We ran DFT-PBE on tetragonal Ni2GeAl in P4/mmm and found that its density is 7.262 g/cm³, its mean distance to the nearest neighbour is 2.528 Å, its lattice constant a is 4.046 Å, its lattice constant c is 3.031 Å and its mean distance from Ge to its 8 nearest neighbours is 2.528 Å. We ran SevenNet-l3i5 (machine-learned potential) on orthorhombic ordered ScTa0.5Nb0.5RuFe in Pma2 (superlattice with 2/2 periodicity) and found that its energy of formation is -0.36 eV per atom. We ran PW91 on NaLiClI in R3m and found that its calculated band gap is 3.31 eV. When Mo2Ni2Cu2AlIr in Pmmm (1 + 1 superlattice) is calculated with PET-OMat-S (machine-learned potential), the volume is 13.2 Å³ per atom. When ZrSnSe2S2 in P2/m (2 + 2 superlattice) is calculated with PBE+D3(BJ) (remark: doubtful), the density of states within about 0.4 eV of the Fermi level is 0.194 states/eV per atom. We ran PBE+D3 on a sheet of CuAl2S4 (untwisted bilayer, S over a subsurface S site of the other layer) and found that its density of states within about 0.2 eV of the Fermi level is 0.303 states/eV per atom and its binding energy of the two layers is 0.769 J/m². We ran PBE+D3(BJ) on a sheet of WS2 (two layers, turned 180°, S over S) and found that its ionization potential is 5.49 eV. When hexagonal TaSSe in P-6m2 is calculated with optB88-vdW (remark: doubtful), the density of states within about 0.4 eV of the Fermi level is 0.643 states/eV per atom.